{"formula": "Zr₃Cd", "case": "slab cut parallel to the (111) plane, about 8 Å thick, with Al for the outermost Cd", "xc": "PBEsol", "work function [eV]": 4.04}
{"formula": "IrPtPd₂Si₄", "sg": "Pm, No. 6", "xc": "PBEsol", "ΔH_f [eV atom⁻¹]": -0.71}
{"formula": "LaY₂LuO₆", "sg": "P3m1, No. 156", "case": "Sn substitutional on Lu (SnLu), 1 in 4", "xc": "PBEsol", "remark": "doubtful", "net spin magnetisation per cell [Bohr magnetons]": 0.125, "maximum local spin moment [Bohr magnetons]": 0.016}
{"formula": "Pt2SSe2Te", "sg": "P3m1", "case": "neutral Pt vacancy (next to 6 Se), 24-atom cell", "xc": "r2SCAN+D3(BJ)", "D(E) averaged from about 0.4 eV below to about 0.4 eV above E_F [states/eV per atom]": 0.302}